Simulation summary

low-density amorphous structure of InGaZnO4 at 5.53 grams per cubic centimetre, O atom (bonded to 2 In and 1 Zn; 3.87 Å from the defect) at an O vacancy (charge 0; the missing O was bonded to 3 In; nearest metals In at 1.8 Å, In at 2.3 Å, In at 2.3 Å, Ga at 3.6 Å and Zn at 3.6 Å) | HSE06 on r2SCAN geometries (remark: such values missed their lab check; a learned potential made the glass) | electric quadrupole coupling constant C_Q of the O-17 nucleus: 3.87 MHz